{"compound": "chalcopyrite AgAlS2", "space_group": "I-42d, No. 122", "system": "+1.2% isotropic strain within the (001) plane", "method": "PBEsol", "strain energy per atom [meV atom⁻¹]": 1.165, "mean in-plane stress σ∥ (positive = tensile) [GPa]": 0.766}
{"compound": "Cd2Hg2ZnS5", "space_group": "R3m, No. 160", "system": "+1.5% isotropic strain within the (0001) plane", "method": "PET-OMAD-S (machine-learned potential)", "strain energy per atom [meV atom⁻¹]": 3.223, "mean in-plane stress σ∥ (positive = tensile) [GPa]": 1.410}
{"compound": "Zr3SSe5", "space_group": "P3m1, No. 156", "system": "+1% isotropic strain within the (0001) plane", "method": "GFN1-xTB (tight binding)", "remark": "doubtful: it relaxed to a cell whose proportions differ from the given one's by over 8%", "strain energy per atom [meV atom⁻¹]": 1.445, "mean in-plane stress σ∥ (positive = tensile) [GPa]": 0.953}
{"compound": "tialite (Al2TiO5)", "system": "-1.2% strain applied along the [010] axis", "method": "PBEsol", "strain energy per atom [meV atom⁻¹]": 1.271, "stress along the uniaxial loading direction (positive for tension) [GPa]": -3.334}
{"compound": "ScTlSnBr6", "space_group": "P312, No. 149", "system": "-1.5% strain applied along the [1-100] axis", "method": "PBEsol", "strain energy per atom [meV atom⁻¹]": 0.257, "stress along the uniaxial loading direction (positive for tension) [GPa]": -0.155}
{"compound": "Ba2AgAuO4", "space_group": "C2/m, No. 12", "system": "+1.12% shear, axes [100] and [001]", "method": "PET-OMAD-S (machine-learned potential)", "strain energy per atom [meV atom⁻¹]": 0.228, "shearing stress [GPa]": 0.376}
{"compound": "cadmoselite (CdSe)", "system": "+0.75% strain applied along the [11-20] axis", "method": "MS-B86bl", "strain energy per atom [meV atom⁻¹]": 0.154, "stress along the uniaxial loading direction (positive for tension) [GPa]": 0.331}
{"compound": "Sn3SSe5", "space_group": "R3, No. 146", "system": "+1.2% shear, axes [1-100] and [11-20]", "method": "rVV10", "strain energy per atom [meV atom⁻¹]": 0.394, "shearing stress [GPa]": 0.398}
{"compound": "TeO3", "space_group": "R-3c, No. 167", "system": "+1.6% strain applied along the [0001] axis", "method": "PET-OMat-S (machine-learned potential)", "strain energy per atom [meV atom⁻¹]": 1.558, "stress along the uniaxial loading direction (positive for tension) [GPa]": 2.662}
{"compound": "ordered W0.5Mo0.5S2", "space_group": "P-6m2, No. 187", "system": "-1% strain applied along the [11-20] axis", "method": "r2SCAN+D3(BJ)", "strain energy per atom [meV atom⁻¹]": 1.394, "stress along the uniaxial loading direction (positive for tension) [GPa]": -2.400}
{"compound": "AgTaCl6", "space_group": "R-3", "system": "+0.75% biaxial strain in the (0001) plane", "method": "PET-OMAD-S+D3(BJ) (machine-learned potential)", "strain energy per atom [meV atom⁻¹]": 0.384, "mean in-plane stress σ∥ (positive = tensile) [GPa]": 0.352}
{"compound": "Pt2Cu3", "space_group": "R-3m", "system": "-1.2% biaxial strain in the (0001) plane", "method": "MEAM (force field)", "strain energy per atom [meV atom⁻¹]": 3.972, "mean in-plane stress σ∥ (positive = tensile) [GPa]": -4.061}
{"compound": "epsilon-Ti2N", "space_group": "P42/mnm, No. 136", "system": "+1.5% strain applied along the [110] axis", "method": "GFN1-xTB (tight binding)", "strain energy per atom [meV atom⁻¹]": 0.774, "stress along the uniaxial loading direction (positive for tension) [GPa]": 1.206}
{"compound": "La2Fe2Al2C", "space_group": "C2/m, No. 12", "system": "-0.8% isotropic strain within the (001) plane", "method": "SevenNet-l3i5 (machine-learned potential)", "strain energy per atom [meV atom⁻¹]": 1.166, "mean in-plane stress σ∥ (positive = tensile) [GPa]": -1.259}
{"compound": "KAsF6", "space_group": "R-3, No. 148", "system": "+1.5% strain applied along the [0001] axis", "method": "r2SCAN", "strain energy per atom [meV atom⁻¹]": 0.352, "stress along the uniaxial loading direction (positive for tension) [GPa]": 0.539}
{"compound": "ordered MoS0.25Te1.75", "space_group": "P3m1, No. 156", "system": "-1% strain applied along the [0001] axis", "method": "r2SCAN+rVV10", "strain energy per atom [meV atom⁻¹]": 0.352, "stress along the uniaxial loading direction (positive for tension) [GPa]": -0.472}
{"compound": "In3Al2P3As2", "space_group": "Imm2, No. 44", "system": "-1% isotropic strain within the (001) plane", "method": "r2SCAN", "strain energy per atom [meV atom⁻¹]": 1.609, "mean in-plane stress σ∥ (positive = tensile) [GPa]": -1.062}
{"compound": "Mg2AgInSe4", "space_group": "I-42m, No. 121", "system": "+0.75% isotropic strain within the (100) plane", "method": "PET-OMat-S (machine-learned potential)", "strain energy per atom [meV atom⁻¹]": 0.383, "mean in-plane stress σ∥ (positive = tensile) [GPa]": 0.289}
{"compound": "wurtzite Si0.5Ge0.5", "system": "+1.2% isotropic strain within the (0001) plane", "method": "GFN1-xTB (tight binding)", "strain energy per atom [meV atom⁻¹]": 3.293, "mean in-plane stress σ∥ (positive = tensile) [GPa]": 1.863}
{"compound": "Al3As2Sb", "space_group": "I-4m2", "system": "-4.5% biaxial strain in the (001) plane, other dimensions held", "method": "PBEsol", "strain energy per atom [meV atom⁻¹]": 51.29, "mean in-plane stress σ∥ (positive = tensile) [GPa]": -8.048}
{"compound": "Al2ZrO5", "space_group": "Cmcm, No. 63", "system": "-1% isotropic strain within the (001) plane", "method": "MACE-MPA-0 (machine-learned potential)", "strain energy per atom [meV atom⁻¹]": 2.036, "mean in-plane stress σ∥ (positive = tensile) [GPa]": -2.839}
{"compound": "mazorite (Ba3P2O8)", "system": "+2.25% shear, axes [1-100] and [11-20]", "method": "r2SCAN", "strain energy per atom [meV atom⁻¹]": 0.784, "shearing stress [GPa]": 0.757}
{"compound": "MgHgS2", "space_group": "R-3m", "system": "+1% biaxial strain in the (0001) plane", "method": "r2SCAN", "strain energy per atom [meV atom⁻¹]": 1.128, "mean in-plane stress σ∥ (positive = tensile) [GPa]": 0.734}
{"compound": "ScInS2", "space_group": "R-3m", "system": "-1.5% biaxial strain in the (0001) plane, other dimensions held", "method": "PBEsol", "strain energy per atom [meV atom⁻¹]": 4.296, "mean in-plane stress σ∥ (positive = tensile) [GPa]": -2.025}